Calculated properties

GGA-PBEsol gives Au₂InSn [No. 119] an average volume per atom of 20.4 Å^3/atom.
r²SCAN+rVV10 predicts that CaPd₂PSb [No. 107] has a ΔEf of -0.79 eV per atom.
r²SCAN predicts that GaPS₂Se₂ [No. 5] has a computed bandgap of 2.17 eV.
GGA-PBEsol gives SrCuBiSe₃ [No. 11] a shear modulus (VRH average) of 23.38 GPa, a Young's modulus E in the Hill approximation of 59.95 GPa, a Poisson's ratio (Hill) of 0.282, a polycrystalline P-wave velocity of 3.459 km/s and a speed of sound (shear waves, polycrystal) of 1.905 km/s.
r²SCAN predicts that NbNiPt [C2/c] (+1.5% biaxial strain in the (001) plane) (remark: without LO-TO splitting) has a highest Γ-point phonon frequency of 272 1/cm.
r²SCAN gives CsLiMnTe₂ [No. 119] (biaxial ε∥ = +1.6%, (001) plane) (remark: not the ground state) a computed bandgap of 1.41 eV.
PET-MAD-S 1.6+D3(BJ) (machine-learned potential) predicts that LaFI2 [P63/mmc] has an average volume per atom of 31.0 Å^3/atom.
GGA-PBEsol gives Ba₃SSe₂ [No. 71] an average volume per atom of 34.0 Å^3/atom.